Simulation summary

Task: estimate the r²SCAN+rVV10 result for the cubic TiN (100)/cubic SrO (100) interface (remark: this method failed a lab check: work of separation).
Answer: W_sep 0.752 J m-2

Q: What does r²SCAN+rVV10 give for the orthorhombic AlGaN2 (100) [wurtzite (11-20)]/monoclinic BiO2 (100) interface?
A: The W_sep is 1.43 J m-2, the minimum atom–atom distance between film and substrate is 1.86 Å and the interface dipole is 1.48 eV.

Task: estimate the r²SCAN+rVV10 result for the rhombohedral Ti8C5 (0001)/rhombohedral B6P (0001) interface (remark: this method failed a lab check: work of separation).
Answer: W_sep 5.83 J m-2

Q: What does r²SCAN+rVV10 give for I4/mmm SnF4(001) on P63/mmc WSe2(0001)?
A: The W_sep is 0.247 J m-2, the minimum atom–atom distance between film and substrate is 3.07 Å and the interface dipole is 1.83 eV.

Q: What does r²SCAN+rVV10 give for Pm-3m YAg(100) on Pnma NiSi(001)?
A: The W_sep is 4.01 J m-2, the minimum atom–atom distance between film and substrate is 2.75 Å and the work function difference (YAg minus NiSi) is -1.17 eV.

Q: What does r²SCAN+rVV10 give for Fm-3m Au(111) on Pnma LaInO3(110) (remark: this method failed a lab check: work of separation)?
A: The W_sep is 0.830 J m-2.

Task: estimate the r²SCAN+rVV10 result for Fm-3m YP(100) on Pnma SrSnO3(010) (remark: this method failed a lab check: work of separation).
Answer: W_sep 2.45 J m-2

Q: What does r²SCAN+rVV10 give for the cubic NbN (100)/cubic ScRh3 (100) interface?
A: The W_sep is 3.46 J m-2, the minimum atom–atom distance between film and substrate is 2.15 Å and the work function difference (NbN minus ScRh3) is -1.69 eV.

Q: What does r²SCAN+rVV10 give for the cubic CaTe (100)/tetragonal Ca4P2O (001) interface, fit 2?
A: The W_sep is 0.414 J m-2, the minimum atom–atom distance between film and substrate is 3.13 Å and the interface dipole is 0.365 eV.

Task: estimate the r²SCAN+rVV10 result for the rhombohedral NaTlO2 (10-14)/orthorhombic BaTiO3 (010) interface.
Answer: W_sep 0.859 J m-2, minimum atom–atom distance between film and substrate 1.77 Å and interface dipole -1.42 eV

Task: estimate the r²SCAN+rVV10 result for P4/mmm TiAl(101) on Pnnm CrB4(001), fit 3.
Answer: W_sep 5.10 J m-2, minimum atom–atom distance between film and substrate 2.24 Å and work function difference (TiAl minus CrB4) -0.363 eV

Task: estimate the r²SCAN+rVV10 result for Fm-3m Au(111) on F-43m CdSe(111)A, fit 4 (remark: this method failed a lab check: work of separation).
Answer: W_sep 1.03 J m-2

Task: estimate the r²SCAN+rVV10 result for the cubic LiCl (100)/tetragonal Sr3SiO5 (100) interface.
Answer: W_sep 0.912 J m-2, minimum atom–atom distance between film and substrate 1.82 Å and interface dipole 1.31 eV

Q: What does r²SCAN+rVV10 give for the orthorhombic TlI (010)/4H SiC (10-10) interface?
A: The W_sep is 0.771 J m-2, the minimum atom–atom distance between film and substrate is 2.40 Å and the interface dipole is -0.694 eV.

Task: estimate the r²SCAN+rVV10 result for the cubic Pt (111)/monoclinic HgCdO2 (11-1) interface (remark: this method failed a lab check: work of separation).
Answer: W_sep 1.57 J m-2

Task: estimate the r²SCAN+rVV10 result for the cubic YN (100)/cubic Sc2O3 (100) interface.
Answer: W_sep 1.33 J m-2, minimum atom–atom distance between film and substrate 2.06 Å and interface dipole 0.481 eV